GST-124, sheet by DFT-PBE → mean 2D Young's modulus 84.70 N/m
platinic oxide, sheet by MACE-MPA-0 (machine-learned potential) → mean 2D Young's modulus 115.6 N/m
boron nitride, sheet by DFT-PBE → mean 2D Young's modulus 275.1 N/m
germanium(IV) selenide, sheet by DFT (LDA) → mean 2D Young's modulus 51.75 N/m
Zn2PI, sheet by PET-OMAD-S (machine-learned potential) → mean 2D Young's modulus 47.18 N/m
PbSb2Se2Te2, sheet by DFT (LDA) → mean 2D Young's modulus 75.16 N/m
GeSe, sheet by PET-OMat-S (machine-learned potential) → mean 2D Young's modulus 25.22 N/m
ZrSeTe, sheet by DFT-PBEsol → mean 2D Young's modulus 48.59 N/m
lithium bromide, sheet by DFT-PBEsol → mean 2D Young's modulus 9.85 N/m
iron(III) oxychloride, sheet by MACE-MPA-0 (machine-learned potential) (remark: not the ground state) → mean 2D Young's modulus 117.2 N/m
germanium(II) telluride, sheet by DFT (r2SCAN) → mean 2D Young's modulus 30.83 N/m
tungsten(IV) telluride, sheet by MS2 → mean 2D Young's modulus 97.93 N/m
SnSe2, sheet by DFT-PBEsol → mean 2D Young's modulus 61.18 N/m
WMoTe4, sheet by Stillinger-Weber (force field) → mean 2D Young's modulus 82.09 N/m
ruthenia, sheet by MACE-MPA-0 (machine-learned potential) → mean 2D Young's modulus 13.45 N/m
tungsten(IV) oxide, sheet by DFT-PBE → mean 2D Young's modulus 239.2 N/m
ZrSe2, sheet by DFT-PBEsol → mean 2D Young's modulus 64.71 N/m
elemental antimony, sheet by DFT-PBEsol (remark: doubtful: differences from other cells or methods may come from unequal k-meshes, smearings or other settings) → mean 2D Young's modulus 40.32 N/m
PtHfSeSTe2, sheet by MACE-MPA-0 (machine-learned potential) → mean 2D Young's modulus 25.57 N/m
GeBi2STe3, sheet by PET-OMat-S (machine-learned potential) → mean 2D Young's modulus 55.22 N/m
MoSeTe, sheet by Stillinger-Weber (force field) → mean 2D Young's modulus 88.78 N/m
GeSb2SeTe3, sheet by DFT-PBEsol → mean 2D Young's modulus 92.52 N/m
platinum(IV) selenide, sheet by PW91 → mean 2D Young's modulus 66.35 N/m
Mo2SSe3, sheet by Stillinger-Weber (force field) → mean 2D Young's modulus 99.54 N/m
WMoS4, sheet by PET-OMat-S (machine-learned potential) → mean 2D Young's modulus 119.1 N/m
SnSSe, sheet by rev-vdW-DF2 → mean 2D Young's modulus 60.95 N/m
hafnium(IV) telluride, sheet by PET-MAD-S 1.6 (machine-learned potential) → mean 2D Young's modulus 46.09 N/m
Ga3P2N, sheet by RPBE → mean 2D Young's modulus 69.27 N/m
hafnium(IV) selenide, sheet by PET-OMAD-S (machine-learned potential) → mean 2D Young's modulus 59.71 N/m
CdI2, sheet by PET-OMat-S+D3(BJ) (machine-learned potential) → mean 2D Young's modulus 23.51 N/m
hafnium(IV) sulfide, sheet by DFT-PBEsol → mean 2D Young's modulus 81.74 N/m
ZrSSe, sheet by DFT (r2SCAN) → mean 2D Young's modulus 73.29 N/m